DFT results

optB88-vdW//rev-vdW-DF2 gives cyclo[CH(CH2CH3)CH2CH2CH2CH2]* → cyclo[C(CH2CH3)CH2CH2CH2CH2]* + H* on Ir(100) (remark: not checked against measurements) a ΔE_rxn (species adsorbed separately) of -0.03 eV.